Simulation summary

180° domain wall of (010) orientation in Hf0.750Ti0.250O2 in its polar orthorhombic Pca2_1 structure, Pbca-type wall with reversal of the tetragonal pattern, polar layer facing polar layer, one random supercell of 168 sites by r2SCAN on r2SCAN+rVV10 geometries (remark: not checked against measurements) → E_DW 10 mJ/m²